When Cs3LaV2O8 (P21/m) is calculated with PBE+U, the a-axis length is 8.405 angstrom, the b lattice parameter is 6.289 angstrom, the unit-cell parameter c is 10.46 angstrom and the angle between the a and c axes of the conventional cell is 90.90 deg. We ran DFT-PBE on a sheet of In3GaSe3S (-1.5% biaxial strain in its plane) and found that its electron effective mass m* is 0.20 mₑ. We ran DFT-PBE on an isolated sheet of As2 Br1 Cl1 Zr2 (remark: doubtful) and found that its electron affinity χ is 3.9 eV. When orthorhombic ordered AlP0.75As0.25 (Amm2, No. 38) is calculated with GW (G₀W₀@PBE), the theoretical E_g^dir is 2.151 eV. We ran DFT-PBE on orthorhombic O4 Si1 Ti1 (Cmmm, No. 65) (keeping the GeSiO4 lattice) and found that its lowest zone-center optical phonon frequency (negative if imaginary) is 131.5 cm^-1. We ran DFT-r2SCAN on tetragonal Ag1 In4 Ni1 (I422, No. 97) and found that its density of states N(E) averaged over approximately E_F ± 0.2 eV is 0.443 states/eV per atom. When tetragonal As2 Cd1 (I4_122, No. 98) is calculated with PBEsol+D3(BJ), the volume per atom is 24 Å³ per atom. We ran DFT-PBE on Fe2Pt3CoNi2 (Pmm2) and found that its magnetic moment is 1.3 μB/atom. When tetragonal Mg1 Sb4 Si2 Zn1 (I-4, No. 82) is calculated with DFT-PBEsol, the direction-averaged hole mass m_h (harmonic mean) is 0.101 mₑ. We ran DFT (LDA) on rhombohedral La1 O12 Sb5 (R-3m, No. 166) (remark: doubtful) and found that its direction-averaged hole mass m_h (harmonic mean) is 2.013 mₑ. When orthorhombic B1 Co1 (Pnma, No. 62) (under biaxial strain of -1.5% in the (001) plane) is calculated with DFT-PBEsol, the theoretical bandgap is 0.0 eV. Experiment gives unstrained B1 Co1 (Pnma) a band gap of 0 eV (a metal, no gap). We ran DFT-PBEsol on hexagonal Ag1 B2 Li1 (P-6m2, No. 187) (under 6 GPa) and found that its density of states N(E) averaged over approximately E_F ± 0.2 eV is 0.147 states/eV per atom.